[r2SCAN0] Ba15CrHf16O48 (I4mm): formation energy from the elements = -3.65 eV per atom
[r2SCAN] ScCoGa5 (P4/mmm): net spin moment = 0.00 μB/atom